[GW (G0W0 from r2SCAN)] NaCaAlF6 (P321, No. 150): calculated band gap = 12.48 eV
[HSE06 hybrid DFT] Y2HfO5 (C2/c, No. 15): calculated band gap = 6.25 eV